At the DFT-r2SCAN level, an O atom (neighbours Zn at 1.79 Å (which has 3 O), Ga at 1.87 Å (4 O), In at 2.39 Å (6 O); 3.52 Å from the defect) at an O vacancy (charge +1; the missing O was bonded to 1 In, 1 Ga and 2 Zn; nearest metals Zn at 2.1 Å, Ga at 2.2 Å, In at 2.4 Å, Zn at 2.9 Å and Zn at 2.9 Å) in a-InGaZnO4 (low density, 4.75 g/cc) (remark: not checked against measurements; a learned potential made the glass; this form is never the stable one in HSE06) shows a Fermi contact coupling A_iso of ¹⁷O of -20.4 MHz, a principal ¹⁷O HFCC (smallest in magnitude) of -12.1 MHz, a principal ¹⁷O hyperfine coupling constant of intermediate magnitude of -12.2 MHz and a ¹⁷O hyperfine tensor eigenvalue of greatest magnitude of -37.0 MHz.